## gas-phase reaction Al(CH3CH(CH2)CH3)2(MeCp) → Al(CH3CH(CH2)CH3)(MeCp)(CH3) + CH3CHCH2
ωB97M-V//PBE0-D3(BJ) results
remark: this method missed its lab check on main-group barriers; a bond opens before this saddle, over an unknown barrier
ΔH‡(298 K), single step: 179.7 kJ mol⁻¹

## the gas-phase reaction Ru(cyclo[CHCHCHCHN])(EtCp) + SiH(NH2)3 → RuH(EtCp) + Si(NH2)3(cyclo[NCHCHCHCH]), second reactant: a molecular model of a hydride on nitride; surface modeled: silicon nitride
ωB97M-V//ωB97X-D3(BJ) results
remark: not checked against measurements; the saddle lies below the separated products; another of the model's groups binds in the highest saddle, which may lie too low
enthalpy barrier at 298 K with respect to the free reactants on the singlet potential energy surface: 53.6 kJ mol⁻¹

## gas-phase formation of In(SiH3)Cl2 and HCl from InCl3 and SiH4 by silylation
PW6B95-D3(BJ)//ωB97X-D3(BJ) results
remark: not checked against measurements
enthalpy barrier at 298 K with respect to the free reactants on the singlet potential energy surface: 131.0 kJ mol⁻¹

## gas-phase reaction Ti(C5Me5)(OMe)3 + H2O → Ti(C5Me5)(OH)(OMe)2 + MeOH
PBE0-D3(BJ) results
remark: not checked against measurements; the barrier from the reactants' complex may be much higher
ΔH‡ (298 K), one step, relative to separated reactants: 16.4 kJ mol⁻¹
entropy of activation at 298 K and 1 bar (elementary step, from separated reactants): -178 J/(mol K)